DFT results

With r²SCAN+U, we obtain for tetragonal VTiPb2O6 [P4mm] a D_calc of 7.51 g/cm3 and a ΔE vs. competing phases of 8 meV per atom.